Simulation summary

Compound & Symmetry & Case & Functional & Remark & Result \\
\hline
intermetallic ZrHfRu & I4mm & - & DFT (LDA) & doubtful: it includes the strain energy of another functional's geometry & E$_{form}$ -0.44 eV atom⁻¹ \\
stannite Cu$_2$HgSnSe$_4$ & I$\bar{4}$2m & - & DFT-HSE06 & - & E$_{form}$ -0.39 eV atom⁻¹ \\
VZnAl2 & I-4m2 & - & optPBE-vdW & - & E$_{form}$ -0.16 eV atom⁻¹ \\
AgTeF$_6$ & Fm$\bar{3}$m & (111) biaxial strain, ε = +1.6% & PET-MAD-S 1.6 (machine-learned potential) & - & volume per atom 20.2 A^3/atom \\
Cd$_2$Zn$_4$SeS$_5$ & P1 & +2% [001] uniaxial strain & DFT-PBEsol & without LO-TO splitting & maximum zone-center phonon frequency (no LO-TO splitting) 321 1/cm \\
Mg2Mn5STe6 & R3m & - & DFT-r2SCAN & not the ground state & lowest Γ-point phonon frequency excluding acoustic modes (imaginary reported as negative) 19.08 1/cm \\
Zr2AuGa & I4/mmm & - & DFT (LDA) & - & E$_{form}$ -0.61 eV atom⁻¹ \\
CdAlInO$_4$ (cadmium aluminum indium oxide) & Imma & - & DFT (LDA) & - & E$_{form}$ -2.16 eV atom⁻¹ \\